Simulation summary

hybrid DFT (HSE06) predicts that GaAl$_{5}$P$_{5}$As (P3m1) (-3.6% biaxial strain in the (0001) plane, other dimensions held) has an avg. NN distance r$_{NN}$ of 2.318 Å, a shortest Ga–X distance (X in the first shell) of 2.311 Å and a longest Ga–X distance (X = first-shell neighbor) of 2.406 Å.